| crystal | symmetry | case | theory | mean electron mass [m_e] |
|---|---|---|---|---|
| rock-salt LiCl | Fm-3m | at 1.5 GPa | revPBE+D3(BJ) | 0.43 |
| H4MgO2BrCl | Cm | lattice parameters set to H4MnO2BrCl values | MS2 | 0.41 |
| Li12Ga4SO11 | Amm2 | - | r2SCAN+rVV10 | 0.53 |
| Zr2GeSiO8 | I-4 | - | LDA | 1.45 |